Computed values

H-covered GaP(001)-2×2, neutral B atom on Ga's site, every dimer bearing a single H, lateral cell area of 1.18 nm² by r²SCAN+rVV10 => average B–host bond length for B in the second atomic layer 2.06 Å, average B bond length to host neighbours, 4th atomic layer 2.03 Å, mean bond length ⟨d(B–host)⟩ for B at a site in the 6th atomic layer 2.06 Å, mean length of the B atom's bonds to the host (in the eighth atomic layer) 2.06 Å, mean length of the B atom's bonds to the host (in the tenth atomic layer) 2.06 Å